Formula  System  Theory  Remark  Mean initial-state O 1s binding-energy shift (relative to the same atoms without the defect) [eV]
indium gallium oxide (amorphous, 1 In per 2 Ga)  11 non-hydroxyl O atoms (those within 4 Å of the defect) at interstitial H (charge -1; as a hydroxyl; nearest metals Ga at 2.4 Å, Ga at 2.5 Å, Ga at 2.5 Å, In at 2.9 Å and Ga at 3.2 Å)  r²SCAN  not checked against measurements; a learned potential made the glass; metals trap two of the electrons, and in HSE06 such forms are almost never as stable as charge +1; without the cell's charged background, about 0.2 eV higher per unit of positive charge  -0.23